DFT results

1. γ-TiAl in P4/mmm, Ag substituting for Al, 1 in 16: HSE06 density of states within about 0.4 eV of the Fermi level 0.604 states/eV per atom
2. intermetallic Ti6AlPb in P-3m1: HSE06 volume 17.3 Å³ per atom
3. intermetallic MgSc2Ir(110) surface in P4/mmm, 4.4 Å thick layer: TM (remark: doubtful: it includes the strain energy of another functional's geometry) surface energy 1.37 J/m²
4. LaCuO3 (lanthanum copper oxide) in P21/c, neutral O monovacancy (V_O) (site 3 of 3), supercell size: 40 atoms: r²SCANh calculated gap between filled and empty levels 0.945 eV